{"compound": "gaseous SiF3(iPr-amd)", "system": "name: (N,N'-diisopropylacetamidinato)trifluorosilane", "method": "B2GP-PLYP-D3(BJ)//ωB97X-D3(BJ)", "remark": "not checked against measurements; the ion is at best metastable", "negative-ion vertical detachment energy [eV]": 1.26}
{"compound": "gaseous CoBr(CO)3", "system": "name: bromotricarbonylcobalt", "method": "CCSD(T)//ωB97X-D3(BJ)", "remark": "not checked against measurements; spin-contaminated", "negative-ion vertical detachment energy [eV]": 2.65}